Computed values

Formula; Space group; System; Functional; Remark; Result
Ca4PbGeO8; Cmmm; -; r2SCAN; -; electron effective mass 0.46 m_e
HfTaNb; P3m1; neutral Hf-on-Nb antisite, 27-atom cell, from the pure elements; PBEsol; -; formation energy 0.21 eV
Ti3SiCN; P-3m1, trigonal; V_{C}^{0}, 48 atoms per supercell; PBEsol; -; density of states within about 0.4 eV of the Fermi level 0.392 states/eV per atom
ScPd6Pb2; P-62m, hexagonal; -; HISS; -; density of states within about 0.4 eV of the Fermi level 0.205 states/eV per atom
SrZn2AlSi; I4mm, tetragonal; (100) slab, film 4.2 angstroms in thickness; PET-MAD-S 1.6 (machine-learned potential); -; surface energy 0.98 J/m2
CaOF; C2/m, monoclinic; N_{O}, with 25% nitrogen; r2SCAN+D3(BJ); -; "net spin moment of the cell 1 μB; largest spin moment on one atom 0.392 μB"
YSi2; P6/mmm; Zn substituting for Si, 1 in 16; HSE06; -; density of states within about 0.4 eV of the Fermi level 0.406 states/eV per atom
Ti5Te; Cmmm, orthorhombic; (100) slab, film 6.0 angstroms in thickness; r2SCAN; -; density of states within about 0.2 eV of the Fermi level 1.296 states/eV per atom
FeZnSnO4; Imma, orthorhombic; H_{i}^{0}, 28 atoms per supercell; HSE06; -; "density of states within about 0.4 eV of the Fermi level 0.047 states/eV per atom; spin polarisation near the Fermi level -6.15 %; net spin moment of the cell 16.05 μB; largest spin moment on one atom 3.627 μB"
WPt5Zn4; P4/mmm, tetragonal; -; PBEsol; -; "elastic constant C33 277.2 GPa; elastic constant C44 94.45 GPa; Poisson's ratio (Hill average) 0.319; longitudinal speed of sound in a polycrystal 4.498 km/s; transverse speed of sound in a polycrystal 2.318 km/s; elastic Debye temperature 319.0 K"
Ga4N3P; Pmn2_1, orthorhombic; -; HSE06; -; "theoretical widest gap near the Fermi level 2.442 eV; theoretical gap between filled and empty levels 2.442 eV"
Sn4SbAs2; I-42m, tetragonal; (101) slab, film 10.5 angstroms in thickness; HSE12s; doubtful: it includes the strain energy of another functional's geometry; surface energy 0.45 J/m2
ordered Ta0.5Nb0.5NiSi; Pmn2_1, orthorhombic; -; SevenNet-l3i5 (machine-learned potential); -; "transverse speed of sound in a polycrystal 2.944 km/s; elastic Debye temperature 412.0 K"
Ta5W4Al; P4/mmm, tetragonal; -; GAM; -; theoretical band gap 0.00 eV
Cs3K2AuAs2; -; (11-20) film, about 9 Å thick (on the ordered crystal's own axes), with Ag for the outermost Au; HISS+SOC; -; theoretical band gap 0.71 eV
CsPdBr3; C2/c; (110) surface, 6.3 Å film; HSE06; -; theoretical band gap 2.44 eV
NaLi2InF6; R3, rhombohedral; Zn_{Li} (site 1 of 2), sublattice concentration 1/8; r2SCAN; -; substitution energy 4.07 eV
GaB4P5; Imm2, orthorhombic; Ge_{B} (site 1 of 2), sublattice concentration 1/12; PBEsol; -; substitution energy 1.86 eV
Sc5Te8; C2/m, monoclinic; V_{Te}^{0} (site 2 of 3), 26 atoms per supercell; HSE06; -; density of states within about 0.4 eV of the Fermi level 0.006 states/eV per atom
LaPdGaAl; R3m, rhombohedral; (11-20) slab, film 8.5 angstroms in thickness; r2SCAN; -; "mean distance to the nearest neighbour 2.672 Å; distance between the film's outermost nuclei 6.514 Å; shortest distance between two atoms 2.472 Å"
Nb2VMo; F-43m; Hf substituting for V, 1 in 8; PBEsol; -; density of states within about 0.4 eV of the Fermi level 1.204 states/eV per atom
RaPdO2; Cmcm, orthorhombic; P_{O}, sublattice concentration 1/16; r2SCAN+D3(BJ); doubtful; theoretical widest gap near the Fermi level 0.417 eV
HfSnPtSe6; Cm, monoclinic; sheet, number of layers: 1; r2SCAN+D3(BJ); -; theoretical smallest direct gap 1.402 eV
Ru2Al3; I4/mmm, tetragonal; Sb_{Ru}, sublattice concentration 1/10; r2SCAN-L; -; substitution energy 3.56 eV
Ta2WTe3S3; Cm, monoclinic; -; rev-vdW-DF2; doubtful: the cell and its end members may not have kept one structure; energy of mixing from Ta2WTe6 and Ta2WS6 in the C2/m structure 1.395 meV/atom
KMgBi; P4/nmm, tetragonal; V_{K}^{0}, 24-site supercell, all Δμ = 0 relative to the elemental phases; r2SCAN; -; formation energy 1.90 eV
Y2HfRh2; P4/mbm; (100) surface, 6.9 Å film; v2-sregTM; -; theoretical band gap 0.00 eV
Ni3AuSb8; R-3, rhombohedral; Sb_{Au}^{0}, 48 atoms per supercell; BEEF-vdW; -; density of states within about 0.4 eV of the Fermi level 0.431 states/eV per atom
WAl; P4/nmm, tetragonal; (100) slab, film 13.0 angstroms in thickness; r2SCAN+SOC; -; surface energy 2.92 J/m2
In3Se2; Fdd2; -; HSE06; doubtful: it includes the strain energy of another functional's geometry; formation energy -0.35 eV/atom
BaMgAgGa; R3m; (11-20) surface, 9.4 Å film; LDA; doubtful: it includes the strain energy of another functional's geometry; surface energy 0.84 J/m2
CdIn4As4Se; R3m, rhombohedral; (11-20) slab, film 8.6 angstroms in thickness; HSE06; -; theoretical band gap 1.49 eV